{"formula": "monoclinic La4S2TeSeH4", "sg": "C2/m, #12", "xc": "DSH+SOC", "calculated band gap [eV]": 2.87}
{"formula": "orthorhombic V9Ti2Re", "sg": "Cmmm, #65", "xc": "PET-OMat-S (machine-learned potential)", "bulk modulus [GPa]": 161}